We ran r2SCAN+U on Li3O4U (C2/m, monoclinic) and found that its largest local moment is 0.84 Bohr magnetons, its μ_0M is 0.00 T and its E(lowest non-FM order) − E(FM) is -6 meV per magnetic atom. We ran r²SCAN on Sr3PbN (Pm-3m) and found that its largest local moment is 0.23 Bohr magnetons, its μ_0M is 0.04 T, its magnitude of the spin polarization at the Fermi level is 42 % and its E(lowest non-FM order) − E(FM) is 7 meV per magnetic atom.